| Compound | Space group | System | Method | Remark | Result |
|---|---|---|---|---|---|
| aluminum nitride | - | defect pair of aluminum-site boron and a vacant nitrogen site, charge -1, atom: Al with 3 N at 1.92 to 2.06 Å and 1 B at 2.30 Å, 1.7 Å from the defect | HSE06 ΔSCF on r2SCAN geometries | such values missed their lab check, which had only other elements | core-level Al 2p binding-energy shift (relative to the perfect crystal) -0.80 eV |
| a-Al2O3 between two Mo(110) contacts (6.2 extra O/nm²) | - | Al atom (bonded to 6 O at 1.87 to 2.09 Å; bonded to the added O; 3.3 Å into the amorphous Al2O3 from the electrode's outer plane) at interstitial O (3.5 Å into the amorphous Al2O3 from the electrode's outer plane) in a stack | LAK ΔSCF on r2SCAN geometries | atoms' shifts narrowly missed their lab check; one small model of the interface; the stack has a lower, rebuilt form; includes a wider rearrangement of the stack; the frozen core made Al's shifts 12% off in test molecules | core-level Al 2p binding-energy shift (relative to the same atom without the defect) -0.32 eV |
| corundum (alumina) | - | defect pair of oxygen-site fluorine and aluminum-site zinc, charge 0, atom: Al with 5 O at 1.84 to 1.95 Å and 1 F at 1.89 Å, 1.9 Å from the defect | r2SCAN ΔSCF | such values missed their lab check, which had only other elements | core-level Al 2p binding-energy shift (relative to the perfect crystal) 0.43 eV; initial-state part of the Al 2p shift (relative to the perfect crystal) 0.38 eV; final-state (screening) part of the Al 2p shift (relative to the perfect crystal) 0.05 eV |
| Al2O3 on Al0.25Ga0.75N(0001) | - | Al atom (bonded to 2 O at 1.78 to 1.87 Å and 2 N at 1.79 to 1.85 Å; 1.7 Å from the defect's centre; 0.7 Å into the amorphous Al2O3 from the interface at the N face (000-1) of Al0.25Ga0.75N) at an O vacancy (charge 0; 1.1 Å into the amorphous Al2O3 from the interface at the N face (000-1) of Al0.25Ga0.75N) in a stack | r2SCAN ΔSCF on HSE06 geometries | atoms' shifts narrowly missed their lab check; one small model of the interface; the glass has partly ordered; atoms move off their sites; the frozen core made Al's shifts 12% off in test molecules; includes this model's interface dipole | core-level Al 2p binding-energy shift (relative to the mean line inside the Al0.25Ga0.75N without the defect) 0.13 eV |
| Al2O3-on-GaN heterostructure with (0001) substrate orientation | - | Al atom (bonded to 3 O at 1.68 to 1.73 Å; 2.0 Å from the defect's centre; 4.6 Å into the amorphous Al2O3 from the interface at the Ga face (0001) of GaN) at an O vacancy (charge +2; 4.8 Å into the amorphous Al2O3 from the interface at the Ga face (0001) of GaN) in a stack | HSE06 ΔSCF | atoms' shifts narrowly missed their lab check; one small model of the interface; the glass has partly ordered; includes a wider rearrangement of the stack; the frozen core made Al's shifts 12% off in test molecules; not converged with the cell's size | core-level Al 2p binding-energy shift (relative to the same atom without the defect) 1.92 eV |
| a-ZrO2-coated a-Al2O3 | - | Al atom (bonded to 5 O at 1.78 to 1.97 Å; 1.7 Å from the defect's centre; 3.0 Å into the amorphous Al2O3 from the interface) at an O vacancy (charge +2; 3.1 Å into the amorphous Al2O3 from the interface) in a stack | HSE06 ΔSCF | atoms' shifts narrowly missed their lab check; one small model of the interface; includes a wider rearrangement of the stack; atoms move off their sites; the defect has rebonded away from its first site; the frozen core made Al's shifts 12% off in test molecules | core-level Al 2p binding-energy shift (relative to the mean line inside the amorphous Al2O3 without the defect) 1.00 eV |
| amorphous HfO2 on amorphous Al2O3 | - | Al atom (bonded to 4 O at 1.81 to 2.04 Å; 1.5 Å from the defect's centre; 1.0 Å into the amorphous Al2O3 from the interface) at an O vacancy (charge 0; 1.0 Å into the amorphous Al2O3 from the interface) in a stack | r2SCAN ΔSCF on HSE06 geometries | atoms' shifts narrowly missed their lab check; one small model of the interface; the frozen core made Al's shifts 12% off in test molecules | core-level Al 2p binding-energy shift (relative to the same atom without the defect) -0.84 eV |
| a-Al2O3/β-Ga2O3(-201) | - | Al atom (bonded to 3 O at 1.75 to 1.77 Å and 1 F at 1.83 Å; bonded to the added F; 0.5 Å into the amorphous Al2O3 from the interface) at an O vacancy with added F (charge +1; 0.9 Å into the amorphous Al2O3 from the interface) in a stack | HSE06 ΔSCF | atoms' shifts narrowly missed their lab check; one small model of the interface; the glass has partly ordered; the frozen core made Al's shifts 12% off in test molecules | core-level Al 2p binding-energy shift (relative to the same atom without the defect) 1.11 eV |
| 4H-silicon carbide | - | defect pair of silicon-site aluminum and an oxygen interstitial defect, 4H polytype, charge -1, on the Si site with 4 C at 1.88 to 1.89 Å, atom: Al with 4 C at 1.99 to 2.07 Å and 1 O at 2.20 Å, part of the defect | PBEsol ΔSCF on r2SCAN geometries | such values missed their lab check, which had only other elements | core-level Al 2p binding-energy shift (relative to Al on Si's site at charge -1) 0.25 eV |
| IGZO | No. 10 | defect pair of zinc-site aluminum and a native oxygen interstitial, Ga and Zn ordered in rows, charge -1, on the O site with 2 Ga at 1.89 to 1.90 Å and 2 Zn at 1.99 to 2.34 Å, atom: Al with 6 O at 1.76 to 2.27 Å, part of the defect | HSE06 ΔSCF on r2SCAN geometries | such values missed their lab check, which had only other elements | core-level Al 2p binding-energy shift (relative to Al on Ga's site at charge 0) -1.23 eV |
| amorphous Al2O3 between TiN(001) electrodes | - | Al atom (bonded to 4 O at 1.86 to 1.99 Å and 1 N at 1.92 Å; 2.1 Å into the amorphous Al2O3 from the electrode's outer plane) in a stack | r2SCAN ΔSCF | atoms' shifts narrowly missed their lab check; one small model of the interface; the stack has a lower, rebuilt form; the shift's zero is unsure by a few tenths of an eV; the frozen core made Al's shifts 12% off in test molecules | core-level Al 2p binding-energy shift (relative to the mean line 3 to 5.5 Å from the metal in the amorphous Al2O3) -0.23 eV |
| a-Al2O3-coated a-InGaZnO4 | - | Al atom (bonded to 5 O at 1.79 to 1.93 Å; 5.3 Å into the amorphous Al2O3 from the interface) in a stack | PBEsol ΔSCF on HSE06 geometries | atoms' shifts narrowly missed their lab check; one small model of the interface; the frozen core made Al's shifts 12% off in test molecules | core-level Al 2p binding-energy shift (relative to the mean line inside the amorphous Al2O3) 0.00 eV; initial-state part of the Al 2p shift (relative to the mean line inside the amorphous Al2O3) 0.03 eV; final-state (screening) part of the Al 2p shift (relative to the mean line inside the amorphous Al2O3) -0.03 eV |
| a-Al2O3-coated a-SiO2 | - | Al atom (bonded to 3 O at 1.77 to 1.78 Å and 1 Si at 2.39 Å; 1.6 Å from the defect's centre; 2.0 Å into the amorphous Al2O3 from the interface) at an O vacancy (charge 0; 0.6 Å into the amorphous Al2O3 from the interface) in a stack | r2SCAN ΔSCF on HSE06 geometries | atoms' shifts narrowly missed their lab check; one small model of the interface; the frozen core made Al's shifts 12% off in test molecules | core-level Al 2p binding-energy shift (relative to the same atom without the defect) -0.33 eV |
| gallium nitride | - | defect pair of gallium-site aluminum and nitrogen-site fluorine, charge +2, atom: Al with 3 N at 1.85 to 1.86 Å and 1 F at 1.88 Å, part of the defect | r2SCAN ΔSCF | such values missed their lab check, which had only other elements | core-level Al 2p binding-energy shift (relative to Al on Ga's site at charge 0) 1.53 eV; initial-state part of the Al 2p shift (relative to Al on Ga's site at charge 0) 1.40 eV; final-state (screening) part of the Al 2p shift (relative to Al on Ga's site at charge 0) 0.13 eV |